Simulation summary

MS2 predicts that trigonal Sn3SiO8 in #156 has a directional harmonic mean hole mass ⟨1/mh*⟩⁻¹ of 3.080 m_0.

HSE06 gives a 2D form of monoclinic NiS2 in #14 (2L) a calculated minimum direct energy gap of 2.134 eV.

r2SCAN+rVV10 gives silicon substituting for phosphorus in tetragonal AgZnPO4 in #82 (substituted fraction x = 1/5) a total spin magnetic moment of the cell of 1 μ_B and a largest local spin magnetic moment μ_spin of 0.130 μ_B.

r²SCAN predicts that titanium substituting for tantalum in orthorhombic TaIr2 in #62 (substituted fraction x = 1/8) has a substitution energy E_sub of -0.46 eV.

WC gives a neutral missing tantalum atom (13-fold site) in tetragonal Ta5Sb4 in #87 (periodic cell with 27 atoms) a D(E) averaged from about 0.4 eV below to about 0.4 eV above EF of 0.487 states/eV per atom.

LDA gives Nb2Co5Ir in I4/mmm (remark: doubtful: it includes the strain energy of another functional's geometry) an E_form of -0.30 eV/atom.

PET-OMAD-S (machine-learned potential) predicts that TiTa4Mo5 in P4/mmm (remark: without LO-TO splitting) has a top zone-centre optical mode of 264 cm-1.

mBEEF predicts that molybdenum substituting for tungsten (next to 1 V and 7 W) in trigonal V2W7 in #164 (substituted fraction x = 1/28) has a D(E) averaged from about 0.4 eV below to about 0.4 eV above EF of 0.438 states/eV per atom.

BEEF-vdW predicts that a neutral gallium antisite on the phosphorus site (site 2 of 5) in rhombohedral Ga8P5As3 in #160 (48-atom cell, chemical potentials of the pure elements) (remark: doubtful: it includes the strain energy of another functional's geometry) has an E_form of 2.58 eV.

HSE12 gives the (110) face of tetragonal La5AgIn4 in #123 (slab thickness = 10.4 Å) a D(E) averaged from about 0.2 eV below to about 0.2 eV above EF of 0.554 states/eV per atom.

PET-OMat-S (machine-learned potential) gives Ba3HfZr2P6 in C2/m an incompressibility of 73 GPa.

BEEF-vdW predicts that the (100) surface of PtNi3Al4 in I4/mmm (8.2 Å film) has an electron work function of 4.92 eV.

r²SCAN gives a neutral missing calcium atom in tetragonal CaIr2Si in #141 (periodic cell with 32 atoms) a D(E) averaged from about 0.4 eV below to about 0.4 eV above EF of 0.434 states/eV per atom.

PBEsol predicts that tetragonal Hf2TaGe2 in #127 has an incompressibility of 168 GPa.

OFR2 gives neutral carbon at an interstitial site in hexagonal Fe7B3 in #186 (periodic cell with 40 atoms) a D(E) averaged from about 0.4 eV below to about 0.4 eV above EF of 0.699 states/eV per atom, a spin polarization P close to the Fermi level of -35.35 %, a total spin magnetic moment of the cell of 54.88 μ_B and a largest local spin magnetic moment μ_spin of 2.336 μ_B.

PBEsol gives a neutral missing copper atom in tetragonal Ru2CuO6 in #136 (36-atom cell, chemical potentials of the pure elements) an E_form of 1.85 eV.

PBEsol gives lead substituting for tin in tetragonal MgCu2SnTe4 in #121 (substituted fraction x = 1/4) a calculated widest gap in the density of states around EF of 0.319 eV and a calculated occupied-unoccupied gap of 0.000 eV.

LDA gives HfZrMn3Ge4 in Fmm2 (remark: doubtful: it includes the strain energy of another functional's geometry) a mixing energy relative to Hf2Mn3Ge4 and Zr2Mn3Ge4 in the Fmmm structure of -0.096 meV/atom.

LDA gives monoclinic In8MgSe7 in #8 (dopants on nearby sites) (remark: doubtful: it includes the strain energy of another functional's geometry) a pairwise interaction energy ΔE_int (positive = repulsive) of -0.888 eV.

HSE06+D3 predicts that a 2D form of monoclinic SnTeS4 in #12 (3L) has a calculated minimum direct energy gap of 1.529 eV.

r²SCAN gives hexagonal Zr3Ti3CoSeS in #174 a density of 6.475 g/cm³, an average nearest-neighbor distance of 2.588 Å, a lattice parameter a of 7.069 Å, a c lattice constant of 3.481 Å, an average bond length from Se to its 9 closest atoms of 2.784 Å and an average bond length from S to its 9 closest atoms of 2.708 Å.

MS-B86bl gives the (0001) surface of V2WMo2 in R-3m (17.7 Å film) an electron work function of 3.78 eV.

AM05+U predicts that zinc substituting for thallium in rhombohedral ScTlIn2Cl6 in #146 (substituted fraction x = 1/4) has a total spin magnetic moment of the cell of 1 μ_B and a largest local spin magnetic moment μ_spin of 0.217 μ_B.

HSE06 predicts that Ga substituting for B in YRh3B2 in P6/mmm (1 in 12) has a D(E) averaged from about 0.4 eV below to about 0.4 eV above EF of 0.295 states/eV per atom.